First-principles data

With PET-MAD, on structures that it relaxed and DFT didn't, we obtain for the (0001) face of hcp elemental ruthenium (remark: on (0001)) an activation energy for H₂* dissociation (ML potential energies and geometries) of 0.02 eV, an energy of the H₂ dissociation transition state, optimised and evaluated with a machine-learned interatomic potential of -0.22 eV and a co-adsorption energy of neighbouring H₂ fragments from a machine-learning interatomic potential at its own optimised geometries of -0.93 eV.